Simulation summary

crystal & symmetry & functional & atomic volume [Å3/atom] \\
\hline
monoclinic BiPd$_{2}$Rb$_{2}$Tl & Pm & DFT (PBEsol) & 31.8 \\